OH-terminated α-cristobalite SiO2(101) with 4.9 single Si-OH groups per nm², band of the Si-O stretch of OH bonded to Hf and Si (one mode per cell) at the reacting site before the step O-HfBr3* + H2S → O-HfBr2(SH)* + HBr (earlier: HfBr4 binds at O-H and loses Br as HBr), supercell cross-section 1.6 nm²; r2SCAN+rVV10; average length of the stretching bonds: 1.677 angstrom; longitudinal Cartesian force constant between the bonded atoms: 18.4 eV/Å²
β-Si3N4(0001) with 6.0 OH and 6.0 NH per nm², band of the symmetric Hf-Cl stretch of Cl bonded to Hf (one mode per cell) at the reacting site after the step O-H* + HfCl4 → O-HfCl3* + HCl, 1.5 nm² cell; PBEsol (remark: the product may have lower forms); average length of the stretching bonds: 2.316 angstrom
Si(100)-(2×1), with one OH and one H on each dimer, and every OH on the same side of the row, band of the N-C stretch of CH3 bonded to N (mixed with the N-C stretch of CH2 bonded to C and N; C-C stretch of CH3 bonded to C; the higher in wavenumber of 2 such; one mode per cell) at the reacting site after the step O-H* + Hf(NEtMe)4 → O-Hf(NEtMe)3* + HNEtMe, 1.2 nm² cell; PBEsol (remark: the product may have lower forms); average length of the stretching bonds: 1.451 angstrom
Mo(110) (clean), band of the antisymmetric C-H stretch of CH3 bonded to three Mo (the lower in wavenumber of 2 such; one mode per cell) at the reacting site after the step NMe2* → NMe* + CH3* (earlier: NMe2 is adsorbed alone), supercell cross-section 1.1 nm²; rev-vdW-DF2 (remark: the product may have lower forms); average length of the stretching bonds: 1.131 angstrom
bare Ru(0001), band of the Ru-F stretch of F bonded to Ru and W (2 modes per cell) at the reacting site after the step WF4* → WF3* + F* (earlier: WF6 dissociates at its bond to F, then the fragment gives F to the face), 1.0 nm² cell; r2SCAN+rVV10 (remark: the product may have lower forms); average length of the stretching bonds: 2.224 angstrom; longitudinal Cartesian force constant between the bonded atoms: 3.4 eV/Å²; fraction of the band's vibrational character from the assigned motion: 77 %
Ir(111) (clean), band of the antisymmetric N-C stretch of CH3 bonded to N (the highest in wavenumber of 3 such; one mode per cell) at the reacting site after the step Ti(NMe2)4 → Ti(NMe2)3* + NMe2*, supercell cross-section 1.0 nm²; rev-vdW-DF2 (remark: the product may have lower forms); average length of the stretching bonds: 1.450 angstrom
a-InGaZnO4 with 6.9 surface OH sites per nm², band of the symmetric C-H stretch of CH3 bonded to C (one mode per cell) at the reacting site after the step O-H* + ZnEt2 → O-ZnEt* + C2H6, supercell cross-section 1.2 nm²; rev-vdW-DF2 (remark: one small patch, and a learned potential made the glass; the product may have lower forms); average length of the stretching bonds: 1.104 angstrom
bare InP(110), band of the symmetric Si-C stretch of CH3 bonded to Si (one mode per cell) at the reacting site after the step SiMe3(NMe2) → SiMe3* + NMe2*, 1.5 nm² cell; r2SCAN+rVV10 (remark: the product may have lower forms); average length of the stretching bonds: 1.868 angstrom; longitudinal Cartesian force constant between the bonded atoms: 14.3 eV/Å²
(10-10) surface of AlN with one NH2 group bonded to each outermost aluminum and one hydrogen atom to each outermost nitrogen, band of the antisymmetric N-H stretch of NH2 bonded to Al and Hf (one mode per cell) at the reacting site before the step N-H* + N-Hf(NH2)3* → (N)2Hf(NH2)2* + NH3 (earlier: HfCl4 binds at N-H and loses Cl as HCl, then NH3 replaces the grafted group's Cl with NH2, releasing HCl (three times)), supercell cross-section 0.9 nm²; rev-vdW-DF2; average length of the stretching bonds: 1.027 angstrom
HfO2(-111) (monoclinic, hydroxylated, terminal OH 2.3/nm², bridging OH 2.3/nm²), band of the Si-O stretch of O bonded to Hf and Si (one mode per cell) at the reacting site after the step O-H* + Si2Cl6 → O-Si(SiCl3)Cl2* + HCl (SiCl3 = trichlorosilyl), supercell cross-section 1.3 nm²; PBEsol (remark: the product may have lower forms); average length of the stretching bonds: 1.653 angstrom
bare Rh(111), band of the symmetric Rh-Si stretch of Si bonded to three Rh (one mode per cell) at the reacting site after the step SiH3* → SiH2* + H* (earlier: SiH4 dissociates at its bond to H), 1.0 nm² cell; rev-vdW-DF2 (remark: two H had left the Si atom beforehand, which the equation doesn't show; the product may have lower forms); average length of the stretching bonds: 2.324 angstrom
bare Cu(111), band of the antisymmetric C-H stretch of CH3 bonded to Si (6 modes per cell) at the reacting site after the step SiMe3(NMe2) → SiMe3* + NMe2*, 0.9 nm² cell; r2SCAN+rVV10 (remark: the product may have lower forms); average length of the stretching bonds: 1.095 angstrom; longitudinal Cartesian force constant between the bonded atoms: 29.7 eV/Å²